Calculated properties

Calculations on the Cu2ZrP2(0001) surface (P-3m1) (6.1 Å thick film) with RPBE yield a work function Φ of 4.14 eV.

Calculations on CdPb2Cl6 (P-31m) with LDA yield a hole conductivity effective mass (directional harmonic mean) of 0.587 m0, a G_VRH of 10.76 GPa, a Young's modulus (Voigt–Reuss–Hill average) of 30.10 GPa, an elastic tensor component C11 of 68.21 GPa, an elastic tensor component C12 of 46.31 GPa and an elastic tensor component C13 of 46.49 GPa.

With MACE-MPA-0 (machine-learned potential), we obtain for MgCd3Zn2O6 (P3m1) a Debye temperature ΘD from the average sound velocity of 388.9 K.

With revPBE, we obtain for the (11-20) surface of CsRbSnF6 (P3m1) (12.4 Å film) a calculated bandgap of 4.98 eV.

With PBE+D3, we obtain for V_As[0] (site 6 of 7) in GaAl6As7 (Cm) (supercell size: 42 atoms, reference: pure elements) (remark: doubtful: it includes the strain energy of another functional's geometry) a formation enthalpy of 4.13 eV.

Calculations on Li (Im-3m) with WC yield a DOS within ~0.4 eV of EF of 0.487 states/eV per atom.

Calculations on ZrO2 (P42/nmc) with PBE yield a calculated maximum bandgap in the neighbourhood of the Fermi energy of 3.995 eV and a calculated HOMO-LUMO gap of 3.995 eV. As measured, ZrO2 (P42/nmc) has a band gap of 5.8 eV (tetragonal).

With optB86b-vdW+U, we obtain for TiWO4 (I-4m2) a DOS within ~0.2 eV of EF of 0.323 states/eV per atom.